Simulation summary

GaN:Y (16.7 cat%), layered hexagonal structure with the layers fixed flat, pinned to the wurtzite polymorph's (0001) surface mesh, biaxial in-plane strain of 0%, cation disorder from a single Ga40Y8N48 SQS by HSE06 on r²SCAN+rVV10 geometries (remark: this method missed its lab check) => calculated band gap (counting any defect levels) 2.87 eV